{"formula": "SrAuAs", "sg": "Cmcm", "case": "Si_{As} defect, 1 in every 8, with +3% equibiaxial strain parallel to (10-10) in the ordered crystal's frame", "xc": "PET-OMat-S (machine-learned potential)", "substitutional energy [eV]": 0.82}
{"formula": "2H-tungsten disulfide", "sg": "P63/mmc", "case": "Cl_{S} defect, biaxial ε∥ = +2.4% on (0001), doping level 1/16", "xc": "LDA", "remark": "doubtful: it includes the strain energy of another functional's geometry", "substitutional energy [eV]": 1.43}
{"formula": "ordered HfSiSe0.5S0.5", "sg": "P4mm", "case": "Te_{S} defect, substituted fraction x = 1/4", "xc": "GGA-PBEsol", "remark": "doubtful: it includes the strain energy of another functional's geometry", "substitutional energy [eV]": 2.55}
{"formula": "ordered Si0.5Ge0.25Sn0.25", "sg": "Pmm2", "case": "vanadium at the Si position (next to 2 Si and 2 Sn), -2.4% biaxial strain in the (001) plane ({001} in the parent tetragonal cell), 1/16 doping", "xc": "GGA-PBE", "remark": "doubtful", "substitutional energy [eV]": 2.20}
{"formula": "LaYAl2O6", "sg": "R32", "case": "Cd_{Al} defect, substituted fraction x = 1/8", "xc": "vdW-DF-cx", "remark": "doubtful: it includes the strain energy of another functional's geometry", "substitutional energy [eV]": 8.33}
{"formula": "Janus PtSSe", "sg": "P3m1", "case": "Cl substituting for S, 1 in 9", "xc": "optB88-vdW", "remark": "doubtful: it includes the strain energy of another functional's geometry", "substitutional energy [eV]": 0.29}
{"formula": "SnPtSe4", "sg": "P-3m1", "case": "I substituting for Se (next to 3 Sn), 1 in 16", "xc": "PBE+D3(BJ)", "substitutional energy [eV]": 0.08}
{"formula": "ordered W0.5Mo0.5S1.5Te0.5", "sg": "P3m1", "case": "P_{S} defect (site 5 of 6), substituted fraction x = 1/18", "xc": "LDA", "remark": "doubtful: it includes the strain energy of another functional's geometry", "substitutional energy [eV]": 1.57}
{"formula": "corderoite (Hg3S2Cl2)", "case": "Se_{S} defect, substituted fraction x = 1/8", "xc": "GGA-PBEsol", "remark": "doubtful: it includes the strain energy of another functional's geometry", "substitutional energy [eV]": -0.02}
{"formula": "SnPt2Se6", "sg": "P-3m1", "case": "Cl substituting for Se (site 1 of 3), 1 in 24", "xc": "PBE+D3(BJ)", "remark": "doubtful: it relaxed to a cell whose proportions differ from the given one's by over 8%", "substitutional energy [eV]": 0.53}
{"formula": "Mo2Se3Te", "sg": "P3m1", "case": "Sb substituting for Se (site 3 of 3), under -1.5% of biaxial strain in the (0001) plane, 1 in 12", "xc": "PET-OMat-S+D3(BJ) (machine-learned potential)", "substitutional energy [eV]": 1.53}
{"formula": "Mg3S2Se", "sg": "P-3m1", "case": "As_{Se} defect, substituted fraction x = 1/4", "xc": "LDA", "substitutional energy [eV]": 2.35}
{"formula": "CoNi3Si8", "sg": "Pm-3m", "case": "Sn_{Si} defect, substituted fraction x = 1/16", "xc": "PET-OMAD-S (machine-learned potential)", "substitutional energy [eV]": 1.43}
{"formula": "Hf2ZrSe5Te", "sg": "P3m1", "case": "Bi_{Te} defect, substituted fraction x = 1/4", "xc": "r²SCAN+rVV10", "remark": "doubtful: it includes the strain energy of another functional's geometry", "substitutional energy [eV]": 1.70}
{"formula": "SnCoO2", "sg": "R-3m", "case": "Sb_{Sn} defect, substituted fraction x = 1/7", "xc": "GGA-PBE", "remark": "doubtful: it includes the strain energy of another functional's geometry", "substitutional energy [eV]": 0.63}
{"formula": "Al3As2Sb", "sg": "Cm", "case": "Ge_{Al} defect (next to 3 As and 1 Sb), substituted fraction x = 1/15", "xc": "PET-OMAD-S (machine-learned potential)", "substitutional energy [eV]": 1.01}
{"formula": "4H-zinc sulfide", "sg": "P63mc", "case": "Cd_{Zn} defect (site 1 of 2), substituted fraction x = 1/16", "xc": "GGA-PBE", "substitutional energy [eV]": 0.50}
{"formula": "Zr2HfGeO8", "sg": "I-4", "case": "N_{O} defect (3-fold site), substituted fraction x = 1/16", "xc": "GGA-PBEsol", "substitutional energy [eV]": 5.32}
{"formula": "Hf4TiN5", "sg": "I4/mmm", "case": "Nb substituting for Hf (site 2 of 2), 1 in 20", "xc": "PET-OMat-S (machine-learned potential)", "substitutional energy [eV]": 1.47}
{"formula": "ZrAgCu4", "sg": "F-43m", "case": "W_{Zr} defect, substituted fraction x = 1/4", "xc": "GGA-PBEsol", "substitutional energy [eV]": 3.25}
{"formula": "beta-gallium selenide", "case": "Ge_{Ga} defect, biaxial ε∥ = -0.8% on (0001), doping level 1/16", "xc": "PBE+D3", "remark": "doubtful: it includes the strain energy of another functional's geometry", "substitutional energy [eV]": 1.56}
{"formula": "ordered In0.25Ga0.75Se0.5S0.5", "sg": "P3m1", "case": "Pb_{In} defect, substituted fraction x = 1/4", "xc": "LDA", "remark": "doubtful: it includes the strain energy of another functional's geometry", "substitutional energy [eV]": 1.62}
{"formula": "Rh3Pb2S2", "sg": "R-3m", "case": "Cl substituting for S, 1 in 8", "xc": "r²SCAN", "substitutional energy [eV]": 0.41}
{"formula": "ordered Ga0.5Al0.5P", "sg": "R3m", "case": "C_{P} defect (next to 1 Al and 3 Ga), substituted fraction x = 1/14", "xc": "GGA-PBE", "remark": "doubtful: it includes the strain energy of another functional's geometry", "substitutional energy [eV]": 2.85}